Simulation summary

Calculations on the reaction CH4* → CH3* + H* on Mo(110) with rev-vdW-DF2 (remark: this method missed its lab check) yield an activation barrier relative to the adsorbed reactant of 0.69 eV and an apparent activation barrier, referenced to the gas-phase reactant of 0.57 eV. With r2SCAN+rVV10//rev-vdW-DF2, we obtain for acac ligand detachment from Ru(acac)3* to give Ru(acac)2* + acac* on Ru(0001) with H preadsorbed at 5.0 × 10¹⁴ atoms/cm² (1.59 nm² cell, acac: acetylacetonate) (remark: the same calculation in rev-vdW-DF2 missed its lab check on clean surfaces' barriers; the search may have missed a lower arrangement of the layer; DFT didn't follow the whole path) an activation barrier relative to the adsorbed reactant of 0.32 eV.